We ran PBEsol on the HfSnO<sub>4</sub>(010) surface in Cmmm, #65 (film thickness 10.3 Å) and found that its electron affinity is 5.82 eV.